First-principles data

With r²SCAN, we obtain for Pr$_{4}$O$_{4}$Se$_{3}$ (Amm2, no. 38) a mean on site force constant (Pr) of 195 N/m, a mean on site force constant (O) of 152 N/m and a mean on site force constant (Se) of 85 N/m. With r²SCAN, we obtain for NpPS$_{4}$ (I4$_{1}$/acd, no. 142) a mean on site force constant (Np) of 110 N/m, a mean on site force constant (P) of 385 N/m and a mean on site force constant (S) of 148 N/m. Calculations on Sr$_{2}$Ru$_{7}$O$_{18}$ (P$\bar{1}$, no. 2) with r²SCAN yield a mean on site force constant (Sr) of 56 N/m, a mean on site force constant (Ru) of 484 N/m and a mean on site force constant (O) of 211 N/m. Calculations on Zn$_{2}$ZrF$_{8}$ (C2/m, no. 12) with r²SCAN yield a mean on site force constant (Zn) of 164 N/m, a mean on site force constant (Zr) of 459 N/m and a mean on site force constant (F) of 119 N/m. With r²SCAN, we obtain for RbUO3Cl (P21/m) a mean on site force constant (Rb) of 31 N/m, a mean on site force constant (U) of 687 N/m, a mean on site force constant (O) of 207 N/m and a mean on site force constant (Cl) of 46 N/m. With r²SCAN, we obtain for Ir$_{3}$Sn$_{7}$ (Im$\bar{3}$m, no. 229) a mean on site force constant (Ir) of 180 N/m and a mean on site force constant (Sn) of 138 N/m. With r²SCAN, we obtain for MgHfN$_{2}$ (Pnma, no. 62) a mean on site force constant (Mg) of 154 N/m, a mean on site force constant (Hf) of 398 N/m and a mean on site force constant (N) of 242 N/m. Calculations on PdSn$_{4}$ (Ccce, no. 68) with r²SCAN yield a mean on site force constant (Pd) of 98 N/m and a mean on site force constant (Sn) of 68 N/m. Calculations on Sc$_{2}$(HPO$_{3}$)$_{3}$ (P6$_{3}$/m, no. 176) with r²SCAN yield a mean on site force constant (Sc) of 279 N/m, a mean on site force constant (H) of 158 N/m, a mean on site force constant (P) of 983 N/m and a mean on site force constant (O) of 348 N/m. With r²SCAN, we obtain for CsReF$_{6}$ (R$\bar{3}$, no. 148) a mean on site force constant (Cs) of 30 N/m, a mean on site force constant (Re) of 874 N/m and a mean on site force constant (F) of 154 N/m. Calculations on low-temperature Mn$_{4}$Al$_{11}$ with r²SCAN yield a mean on site force constant (Mn) of 179 N/m and a mean on site force constant (Al) of 132 N/m. With r²SCAN, we obtain for K$_{2}$Li$_{14}$Zr$_{3}$O$_{14}$ (Immm, no. 71) a mean on site force constant (K) of 30 N/m, a mean on site force constant (Li) of 94 N/m, a mean on site force constant (Zr) of 393 N/m and a mean on site force constant (O) of 174 N/m. With r²SCAN, we obtain for Tm2CdS4 (Fd-3m) a mean on site force constant (Tm) of 146 N/m, a mean on site force constant (Cd) of 82 N/m and a mean on site force constant (S) of 116 N/m. Calculations on NbVP (Pnma, no. 62) with r²SCAN yield a mean on site force constant (Nb) of 182 N/m, a mean on site force constant (V) of 222 N/m and a mean on site force constant (P) of 236 N/m. With r²SCAN, we obtain for Ca$_{4}$LuO(BO$_{3}$)$_{3}$ (Cm, no. 8) a mean on site force constant (Ca) of 145 N/m, a mean on site force constant (Lu) of 223 N/m, a mean on site force constant (B) of 629 N/m and a mean on site force constant (O) of 293 N/m. Calculations on Al$_{6}$Ge$_{5}$ (R$\bar{3}$c, no. 167) with r²SCAN yield a mean on site force constant (Al) of 106 N/m and a mean on site force constant (Ge) of 138 N/m.